First-principles data

amorphous-phase InGaZnO4, H atom (neighbours In at 2.06 Å (which has 5 O), In at 2.08 Å (5 O); nearest O at 2.32 and 2.48 Å) at interstitial H (charge -1; as H on metal; nearest metals In at 2.1 Å, In at 2.1 Å, Zn at 2.7 Å, Ga at 2.7 Å and In at 2.7 Å)
functional: LAK on r2SCAN geometries
remark: such values missed their lab check, which had only other elements; a learned potential made the glass; usually not the lowest form at this charge
²H quadrupole coupling constant C_Q: 0.025 MHz
asymmetry parameter of the nuclear quadrupole interaction: 0.58

α-quartz SiO2(0001) slab with 4.9 HCl adsorbed per nm² of its initially bare, Si–O–Si-bridged face, surface unit cell of 1.44 nm²
functional: r2SCAN+rVV10
remark: a rebuilt layer, which a real surface needn't reach
mean net atomic charge (Bader) of added Cl with 1 Si neighbors: -0.78 e
d(Cl-Si), mean for added Cl bonded to 1 Si: 2.062 angstrom

aqueous cleavage of the Hf-O bond of Hf(OH)3-OTi(OH)3 (a cluster model of doped or mixed HfO2) by HCl, 3 additional explicit water molecules, 1 M preassociated etchant, incoming ligand binds to the metal first
functional: r2SCAN-D4/SMD//B3LYP-D4
remark: this method missed its lab check; the metal has fewer neighbors than in many solids, so may react far more easily than its film; the metal may hold too few waters; ωB97M-V's barriers on metals are below measured ones; forms with a further bridge, which can be much lower, were left out
Gibbs free energy barrier at 25 °C (largest rise from the reactants or any preceding minimum): 74.1 kJ mol⁻¹
log10 k (Eyring, per bond, k in s⁻¹, 25 °C, 1 M preassociated etchant): -0.2

H-covered In0.25Ga0.75N(0001) surface with (2×2) periodicity and N adatoms, reaction Mg(C5H5)2(g) + H* → MgC5H5* + C5H6(g) (exchange with a surface group; the molecule's C atom bonds to the surface group's H atom, and the rest of the molecule stays on the surface) at a surface N adatom, surface cell area 1.11 nm²
functional: r2SCAN+rVV10
remark: not checked against measurements; one random arrangement of the alloy
adsorption energy prior to reaction, negative for binding: -1.58 eV
reaction energy ΔE, separated reactants → separated products: 0.74 eV
energy of reaction from isolated reactants to adsorbed products, before any product desorbs: -0.05 eV
desorption energy E_des (gaseous product): 0.79 eV

(10-10)-oriented 180° domain wall in ZnO with the wurtzite structure, IDB*, zigzag orientation, biaxial strain ε = +1% in the plane normal to [0001]
functional: DFT-PBEsol
remark: not checked against measurements
DW energy: 150.5 mJ/m²
Peierls barrier of the domain wall per unit area: 199.6 mJ/m²
difference in polarization between the domains on either side of the wall: 162.2 μC/cm2

gaseous Ni(CO)4, name: tetracarbonylnickel
functional: r2SCAN-D4//ωB97X-D3(BJ)
remark: not checked against measurements; the ion is at best metastable
adiabatic electron affinity: 0.49 eV
VDE of the anion: 1.26 eV

WSi2 [I4/mmm], Cu migration by the vacancy mechanism, on W's site, paired with a vacancy of W, rich limits set by the pure elements or spontaneous vacancies, ignoring other compounds
functional: DFT-r2SCAN
remark: this method missed its lab check; may not be converged with the cell's size; an upper bound; diffusion in real samples may be far faster
activation energy of diffusion with equilibrium vacancies, W-rich: 9.99 eV
activation energy of diffusion with equilibrium vacancies, Si-rich: 9.06 eV

monoclinic HfO2 [P21/c], interstitial Ru, charge +2, spin 1, about Ci symmetry, nucleus: O with 1 Ru at 2.00 Å and 3 Hf at 2.18 to 2.21 Å, 2.0 Å from the atom with the most spin, mean of 2 alike
functional: DFT-HSE06
remark: the ground state is unsure
Fermi contact hyperfine coupling a_iso of ¹⁷O: -3.15 MHz
oxygen-17 anisotropic hyperfine constant b, defined by A∥ = a + 2b: -4.71 MHz
¹⁷O C_Q: -3.28 MHz
nuclear quadrupole coupling asymmetry η: 0.68
Voronoi atomic spin population ρ: 0.059 electrons
PAW-sphere s spin population of the atom: 0.001 electrons

In4/Cu(100), lowest-energy geometry found, no chemical reaction with the support
functional: DFT-PBEsol
remark: the same calculation in r2SCAN+rVV10 missed its lab check
E_b/n relative to isolated adatoms (positive = attractive): 0.04 eV
energy cost of splitting off one atom as an isolated adatom: 0.10 eV
E_b/n relative to isolated gas-phase atoms (positive = bound): 3.17 eV
E_frag (2 + 2 atoms, fragments adsorbed): 0.09 eV

isolated HF molecule on unsupported graphene with a V_6 pore (one hexagon removed) lined by 6 O atoms in place of C, at the penetration transition state
functional: r2SCAN+rVV10
remark: within the noise
real wavenumber along the path with the sheet held still: 55 cm-1

amorphous In-Ga oxide (In:Ga = 1:1), In atom (neighbours O at 2.00, 2.05, 2.07 and 2.11 Å; nearest metal In at 3.16 Å; 2.55 Å from the defect) at interstitial H (charge +1; as a hydroxyl; nearest metals In at 2.6 Å, In at 2.7 Å, Ga at 2.8 Å, In at 2.8 Å and Ga at 2.9 Å)
functional: r2SCAN ΔSCF
remark: not checked against measurements; a learned potential made the glass; without the cell's charged background, about 0.2 eV higher per unit of positive charge
In 3d core-level shift (CLS) from the mean In binding energy in the pristine film: 0.19 eV

β-gallium(III) oxide, Ca–C defect pair (Ca_{Ga}–C_{O}), charge 0, at a 6-fold site of Ga and a 3-fold site of O, C1 symmetry, local vibrational mode: the only one, mainly a stretch of O-C
functional: PBEsol at r2SCAN's lattice
remark: its lab check passed, but had no case like this
harmonic wavenumber: 1025 1/cm

the gas-phase reaction AsEt3 → AsHEt2 + C2H4
functional: PBE0-D3(BJ)
remark: not checked against measurements
enthalpy of reaction at 298 K: 122.5 kJ mol⁻¹
entropy of reaction at 298 K and 1 bar: 162 J/(mol K)

[Cr(H2O)6]³⁺ + CH2N5⁻ ⇌ [Cr(CH3N5)(OH)(H2O)4]²⁺ + H2O in water, ligand, in any protonation state: 5-aminotetrazolate
functional: ωB97M-V/SMD//B3LYP-D4 with 12 explicit outer waters
remark: this method missed its lab check; the method's mean absolute error on like measurements is 1.8 log units
log10 of the association constant at 25 °C: 5.9
Δ_rG° at 25 °C: -33.4 kJ mol⁻¹

gas-phase dissociation TaCl2(NMe2) → TaCl2 + NMe2
functional: B2GP-PLYP-D3(BJ)//ωB97X-D3(BJ)
remark: not checked against measurements; a ground state's spin is unsure
BDE(0 K): 4.17 eV

Ti at the Σ3 (112)[1-10] symmetric tilt grain boundary in fcc Al, substituting for Al, 5.12 solute atoms per nm²
functional: PBEsol + Landauer transport
remark: the same calculation in r2SCAN missed its lab check on pure metals' clean boundaries; the solute changed the boundary's structure; may not be converged
change in specific resistance relative to the clean grain boundary: 0.55 fΩ m²
specific resistance: 0.846 fΩ m²
average electron reflection coefficient: 55.8 %
areal Landauer conductance: 0.6602 ×10¹⁵ S/m²

gaseous Mo(EtCp)(CO)(NO), name: carbonyl(ethylcyclopentadienyl)(nitrosyl)molybdenum
functional: binary-encounter-Bethe (BEB) theory on Hartree-Fock orbitals with an ωB97M-V threshold
remark: not checked against measurements; its ionization threshold is unsure; Hartree-Fock's electronic state may differ from DFT's
total electron impact ionisation cross-section at 50 eV: 24.3 Å²
total electron impact ionisation cross-section at 70 eV: 26.1 Å²
total electron impact ionisation cross-section at 100 eV: 25.8 Å²
total electron impact ionisation cross-section at 200 eV: 20.9 Å²
total electron impact ionisation cross-section at 500 eV: 12.5 Å²
total electron impact ionisation cross-section at 1000 eV: 7.65 Å²

(110) surface of tantalum carrying 0.8 F per nm² on the terrace, etch step *TaOF2 + *F → TaOF3(g) (the Ta is an adatom, and takes F from the terrace), surface unit cell of 1.23 nm²
functional: r2SCAN+rVV10
remark: not checked against measurements; a higher saddle may lie on the way
E_a,overall (largest rise from any state to a later one, incl. desorption): 4.07 eV

gas-phase ion-pair formation e⁻ + Rh(hfac)(CO)2 → Rh(hfac)(CO)⁻ + CO⁺ + e⁻, hfac: hexafluoroacetylacetonato
functional: ωB97M-V//ωB97X-D3(BJ)
remark: not checked against measurements
minimum energy thermochemically required for the reaction at 0 K: 13.99 eV

Rh(C2H5)F5* → RhF5* + C2H5* on Rh(111)
functional: RPBE//rev-vdW-DF2
remark: a much lower path may exist
activation energy (E_a) relative to the adsorbed reactant state: 1.75 eV

reaction SbH2I(g) + e⁻ → SbH2⁺(g) + I(g) + 2e⁻
functional: CCSD(T)//ωB97X-D3(BJ)
remark: not checked against measurements
minimum energy thermochemically required for the reaction at 0 K: 10.62 eV

interstitial Pb atom in porous organosilicate glass (SiCOH) with two methyls per three Si atoms, charge state q = 0, lowest-energy site per supercell, averaged over supercells
functional: DFT-r2SCAN
remark: not checked against measurements; the glass is a bond-switching model
formation energy in the Pb-rich limit (bulk Pb reference): 2.26 eV
solution energy referenced to the isolated Pb atom: -0.55 eV

alpha-aluminum oxide [R-3c], Br at the O position, charge state +1, free-carrier scattering neglected, defect concentration 1 × 10²⁰ cm⁻³, directionally averaged
functional: r2SCAN + T-matrix and Boltzmann transport
remark: this method missed its lab check on dopants that give free carriers; the defect's scattering is probably a little low
decrease in the lattice contribution to the thermal conductivity at 300 K: 27 %
defect contribution to the thermal resistivity at 300 K: 9.5 m K/kW

silicon vacancy close to the Si(001)/Si3N4 interface, 5.5 Å from interface 2 into the Si, bonded to 4 Si atoms
functional: DFT-r2SCAN
remark: one site in one model; the same calculation in HSE06 missed its lab check
spacing of the (q/q−1) and (q+1/q) charge transition levels, U_eff = ε(q/q−1) − ε(q+1/q), at q = -1: 0.27 eV